First-principles data

## WO₃ (Pm3̄m)
DFT-PBE results
computed widest gap near the Fermi level: 0.548 eV
computed gap between filled and empty levels: 0.548 eV
measured: WO3 (phase not stated): band gap = 2.8 eV (indirect, approximate)

## W₂HfTiO₈ (Pmmm)
PET-MAD-S 1.6 (machine-learned potential) results
shear modulus (Hill average): 93.34 GPa
Young's modulus (Hill average): 248.4 GPa
highest zone-centre vibration of the computed cell: 733.7 cm⁻¹
Poisson's ratio (Hill average): 0.331
longitudinal speed of sound in a polycrystal: 6.477 km/s
transverse speed of sound in a polycrystal: 3.256 km/s

## hexagonal MnFeP
DFT-PBEsol results
volume: 11.1 Å³ per atom

## (100)-oriented HfZrSi₂ surface (Pmn2₁), 7.5 Å thick layer
DFT-PBEsol results
density of states within about 0.2 eV of the Fermi level: 0.451 states/eV per atom